## Si₁₁C (Cm, monoclinic), neutral interstitial O atom, supercell of 36 atoms
revPBE results
DOS within ~0.4 eV of E_F: 0.074 states/eV per atom

## TaN (P6₃/mmc, hexagonal), Ta-site W (site 1 of 2), sublattice concentration 1/16
PET-OMat-S (machine-learned potential) results
ΔE_sub: 1.38 eV

## Ga3Al3N5P (P3m1), neutral P-on-N antisite (site 1 of 5), 36-atom cell
r2SCAN results
DOS within ~0.4 eV of E_F: 0.036 states/eV per atom

## Li2RhGa (F-43m), (110) surface, 4.2 Å film
PBEsol results
DOS within ~0.2 eV of E_F: 0.447 states/eV per atom

## TaWMo2 (P2/m)
PBE results
remark: doubtful: it includes the strain energy of another functional's geometry
formation energy: -0.08 eV atom⁻¹

## 4H-SiC, neutral C interstitial, supercell of 72 atoms
PBE+D3 results
total spin moment m_s of the cell: 2 Bohr magnetons
largest local magnetic moment (spin contribution): 0.343 Bohr magnetons

## Ta₂C, slab model of the (101̄0) surface, ≈8 Å thick, Ta → Nb substitution at the outermost Ta sites
RPBE results
DOS within ~0.2 eV of E_F: 0.739 states/eV per atom

## InGaAl₂O₆ (Cm, monoclinic), In-site Si, sublattice concentration 1/4
r2SCAN+rVV10 results
remark: doubtful: it includes the strain energy of another functional's geometry
ΔE_sub: -0.53 eV

## InGaS₂ (Pmn2₁, orthorhombic), (100) slab, d_slab = 3.8 Å
PBE results
electron affinity: 4.27 eV

## CsCl-type LiMg
PBEsol results
bulk modulus B_0: 27 GPa

## Ba₂TiNbS₆ (P3̄m1, trigonal), (101̄0) slab, d_slab = 5.8 Å
WC results
electron work function: 3.56 eV

## ScInN₂ (P4/mmm, tetragonal), (110) slab, d_slab = 11.4 Å
r2SCAN results
E_vac − E_VBM: 3.86 eV

## ZrTiSe₄, 2D sheet
PBE results
lattice parameter along the a axis: 3.673 angstrom
lattice constant b: 6.364 angstrom
thickness d from the bottommost to the topmost atom: 3.183 angstrom

## WMo3 (R-3m), (0001) surface, 3.7 Å film
PBEsol results
remark: doubtful: it includes the strain energy of another functional's geometry
surface energy σ: 3.44 J m⁻²

## RuNiSi₂ (P2₁, monoclinic)
r2SCAN results
lattice parameter along the a axis: 4.559 angstrom
lattice constant b: 4.611 angstrom
cell parameter along the c axis: 4.565 angstrom
conventional-cell β: 90.06 °

## HfS2, sheet
HSE06 results
calculated E_g: 1.97 eV